DFT results

Compound; Space group; System; observed; Functional; Remark; Result
W₂SnTe₄Se₂; P3m1; -; -; HSE06; -; DOS near E_F (about ±0.2 eV) 0.069 states/eV per atom
NiSe₂ (nickel diselenide); P3̄m1; -; -; r2SCAN; -; "DOS near E_F (about ±0.2 eV) 0.443 states/eV per atom; ⟨v_F⟩ 4.650 10⁵ m/s"
NiAu2Sn4; R-3m; -; -; LDA; -; DOS near E_F (about ±0.2 eV) 0.463 states/eV per atom
Ti₂Ag₃; I4/mmm; at a pressure of 10 GPa; -; HSEsol; -; "DOS near E_F (about ±0.2 eV) 0.413 states/eV per atom; DOS spin polarization near E_F -3.57 %; maximum spin magnetic moment on a single atom 0.880 μB"
La₃LuCo₄Sn₂; Amm2; -; -; PBEsol; -; "DOS near E_F (about ±0.2 eV) 0.891 states/eV per atom; DOS spin polarization near E_F -8.87 %; maximum spin magnetic moment on a single atom 0.525 μB"
RuIrNi₂Al₄; Pmm2; -; -; TPSS; -; DOS near E_F (about ±0.2 eV) 0.433 states/eV per atom
FrHgCu2S2; C2/m; -; -; BEEF-vdW; -; DOS near E_F (about ±0.2 eV) 0.681 states/eV per atom
Lu₃O; P6₃/mcm; in the unit cell of Sc₃O; -; PBEsol; -; "DOS near E_F (about ±0.2 eV) 0.807 states/eV per atom; Hill shear modulus 67.50 GPa; Hill Young's modulus E_H 172.1 GPa; C11 223.3 GPa; C12 96.25 GPa; C13 73.74 GPa"
1T-palladium diselenide; -; C2/m symmetry prior to optimization; -; rVV10; -; "DOS near E_F (about ±0.2 eV) 0.439 states/eV per atom; ⟨v_F⟩ 5.300 10⁵ m/s; total energy with respect to the Pnnm structure -28.44 meV atom⁻¹"
Sc2HfNiCu2Al3; Amm2; +3.6% biaxial strain in the (001) plane; -; MS-PBEl; -; DOS near E_F (about ±0.2 eV) 0.658 states/eV per atom
NiCuAl; Imma; at 6 GPa; -; HSEsol; doubtful: the k-mesh, or the interpolation on it, may be too coarse; DOS near E_F (about ±0.2 eV) 0.369 states/eV per atom
TaMnPt₆; P4/mmm; -; -; TM; -; "DOS near E_F (about ±0.2 eV) 0.487 states/eV per atom; DOS spin polarization near E_F 16.85 %; maximum spin magnetic moment on a single atom 4.004 μB"
WMoO₅; Amm2; at a pressure of 2 GPa; -; PBEsol; -; DOS near E_F (about ±0.2 eV) 0.323 states/eV per atom
TiZrBi; P4/nmm; in the unit cell of ScZrBi; -; PBEsol; -; "DOS near E_F (about ±0.2 eV) 1.446 states/eV per atom; C11 16.97 GPa; C12 52.85 GPa; C13 80.10 GPa; C33 91.80 GPa; C44 -9.31 GPa"
Ca4Ni4Al; C2/m; -0.75% biaxial strain in the (010) plane; -; PBEsol; -; "DOS near E_F (about ±0.2 eV) 0.516 states/eV per atom; total energy per atom referenced to zero strain 0.731 meV atom⁻¹; mean in-plane stress σ_∥ (positive = tensile) -0.799 GPa"
MoCo₃Si₂; P4/mmm; in the unit cell of MoRu₃Si₂; -; PBEsol; -; "DOS near E_F (about ±0.2 eV) 0.647 states/eV per atom; DOS spin polarization near E_F 29.03 %; Hill shear modulus 49.72 GPa; Hill Young's modulus E_H 129.5 GPa; C11 170.5 GPa; C12 71.26 GPa"
Hf₃IrPdIn₃; P6̄; (112̄0) in-plane biaxial strain of +2%, no out-of-plane cell relaxation; -; PBEsol; -; "DOS near E_F (about ±0.2 eV) 0.405 states/eV per atom; mean in-plane stress σ_∥ (positive = tensile) 5.194 GPa"
FeTe; P63/mmc; -; FeTe (P4/nmm): ordered moment = 2 μB (for Fe, approximate value, slight excess Fe, neutron diffraction); LDA; -; "DOS near E_F (about ±0.2 eV) 0.829 states/eV per atom; ⟨v_F⟩ 3.347 10⁵ m/s; DOS spin polarization near E_F -9.87 %; maximum spin magnetic moment on a single atom 1.109 μB"
SrPtSn₃; I4mm; -; -; LDA; -; DOS near E_F (about ±0.2 eV) 0.348 states/eV per atom
Ti₅Al₂C₃; R3̄m; (112̄0) biaxial strain, ε = -2%; -; optB88-vdW; -; DOS near E_F (about ±0.2 eV) 0.333 states/eV per atom
LaCoSi; P4/nmm; -; -; PBEsol; -; "DOS near E_F (about ±0.2 eV) 0.515 states/eV per atom; DOS spin polarization near E_F 35.58 %; maximum spin magnetic moment on a single atom 0.365 μB"
MgPd₆In; P4/mmm; -; -; PBEsol; -; "DOS near E_F (about ±0.2 eV) 0.980 states/eV per atom; Hill shear modulus 44.86 GPa; Hill Young's modulus E_H 123.2 GPa; C11 189.6 GPa; C12 147.5 GPa; C13 147.8 GPa"
LaPtGa2; Cmmm; -3% biaxial strain in the (010) plane; -; rMS-RPBEl; -; "DOS near E_F (about ±0.2 eV) 0.527 states/eV per atom; total energy per atom referenced to zero strain 22.88 meV atom⁻¹; mean in-plane stress σ_∥ (positive = tensile) -5.915 GPa"
InB₃N₃Sb; Cm; -; -; r2SCAN; -; DOS near E_F (about ±0.2 eV) 0.171 states/eV per atom